Simulation summary

[rVV10] stannous oxide (SnO) (space group Pmn2₁), two-dimensional (2D) nanosheet, 1-layer-thick film: electron affinity = 3.0 eV; vs experiment: SnO (P4/nmm): electron affinity 3.8 eV (printed film about 4 nm thick, UPS)